Task: estimate the rev-vdW-DF2 result for an ordered monolayer of C6H6O (R-OH → RO* + H*, R = phenyl, H* on a surface anion) on adsorbate-free rutile-type SnO2(110) (grafting density 3.11 molecules/nm², 2 per simulation cell) (remark: this kind of calculation missed its lab check; sensitive to the slab's thickness; such changes were mostly too negative).
Answer: work function shift relative to the uncoated surface, from the vacuum potential step in the absence of band bending -1.24 eV

Task: estimate the RPBE result for W diffusion along the coincidence interface of Ru(0001) with N-terminated TiN(111) (16:13 heterointerface supercell, azimuthal angle 13.9°, misfit strain of 0.3% and 0.3% accommodated in TiN) (remark: the same calculation in r2SCAN missed its lab check; an idealized interface).
Answer: Q along [2-1-10] (formation + migration) 3.24 eV, Q along [01-10] (formation + migration) 3.24 eV, activation energy in the easiest direction minus the bulk value -1.66 eV and difference between grain-boundary and bulk activation energies plus segregation energy (lowest-barrier direction) -2.52 eV

Q: What does r2SCAN ΔSCF on r2SCAN+rVV10 geometries give for an O atom (in CO; bonded to C) of reacted Mo(CO)6 (split into C5MoO5 (on Ge and Si) and CO (on Si)) on bare Si0.5Ge0.5(100), with buckled dimers (p(2×2)) (coverage 0.82 per nm²) (remark: not checked against measurements; one random arrangement of the alloy; other products may be lower)?
A: The initial-state part of the O 1s shift (relative to O bonded to C in gaseous hexacarbonylmolybdenum) is 1.04 eV.

Q: What does G₀W₀@r2SCAN + r2SCAN+rVV10 relaxation energies give for a bismuth dopant on a tellurium site in sphalerite zinc telluride (remark: spin-orbit coupling matters here, and is left out; not converged with the cell's size; not checked against measurements)?
A: The ε(-/0) − Ev is 0.66 eV.

Q: What does PBEsol on HSE06 geometries give for a complex of a zirconium dopant on an yttrium site and interstitial oxygen in cubic yttrium(III) oxide (charge 0, spin 1/2, on the Y site with 6 O at a mean 2.28 Å, about C1 symmetry, nucleus: Y with 7 O at 2.24 to 2.48 Å, 2.3 Å from the atom with the most spin) (remark: this charge is never the stable one; the isotropic part lacks core polarization)?
A: The ⁸⁹Y isotropic hyperfine coupling constant is 4.21 MHz and the ⁸⁹Y dipolar hyperfine coupling constant T (A∥ = A_iso + 2T) is -0.75 MHz.

Q: What does r2SCAN give for vacant O site near the junction of SiO2 with the (110) surface of Si (z = 2.4 Å into a-SiO2 (z = 0 at interface 1), bonding neighbors: 2 Si) (remark: one site in one model; not converged with the cell's size; the same calculation in HSE06 missed its lab check)?
A: The defect effective U parameter centered on charge state +1 is -2.63 eV.

Q: What does PBEsol ΔSCF on r2SCAN+rVV10 geometries give for a surface O atom (bonded to Ti, and to Ti of the adsorbate; accepting an H bond from O; 0.1 Å below the adsorbate-free surface's top heavy atom; one of 2 alike) beside the adsorbed product of the step O-H* + O-Ti(NEtMe)3* → (O)2Ti(NEtMe)2* + HNEtMe (earlier: Ti(NEtMe)4 binds at O-H and loses NEtMe as HNEtMe) on hydroxyl-covered anatase TiO2(001) with a terminal OH density of 4.7 × 10¹⁴ cm⁻² (adsorbed at an areal density of 0.78/nm²) (remark: its lab check passed, but had no case like this; the real surface's full reconstruction is left out; the product may have lower forms)?
A: The O 1s BE (vs. E_vac of the adsorbate-free surface, one-point calibration to experiment) is 535.83 eV and the O 1s binding energy shift relative to the substrate peak is 0.15 eV.

Q: What does PBEsol ΔSCF on r2SCAN+rVV10 geometries give for a Si atom (in C6H16NSi; bonded to 2 H and N, and to N of the surface) of reacted SiH3(NiPr2) (split into C6H16NSi (on Ga and N) and H (on Ga)) on clean (10-10)-oriented GaN surface (adsorbed at an areal density of 1.01/nm²) (remark: not checked against measurements; other products may be lower)?
A: The Si 2p3/2 binding energy shift relative to Si bonded to 3 H and N in gas-phase SiH3(NiPr2) is -0.14 eV.